Simulation summary

Compound, Space group, Case, Theory, Result
BaSrZr2O6, Amm2, "+2% biaxial strain in the (100) plane, other dimensions held", SevenNet-0+D3(BJ) (machine-learned potential), strain energy Es 12.61 meV/atom; avg. in-plane stress (+ = tension) 6.307 GPa
SSe2TeZn4, R3m, -, HSE06, computed lowest direct bandgap 1.393 eV